DFT results

| Crystal | Space group | Functional | Nearest-neighbour bond length d(Ti–O) [Å] | Nearest-neighbour bond length d(Gd–O) [Å] | Nearest-neighbour bond length d(Na–O) [Å] |
|---|---|---|---|---|---|
| NaGdTiO4 | P4/nmm | r²SCAN | 1.75 | 2.22 | 2.29 |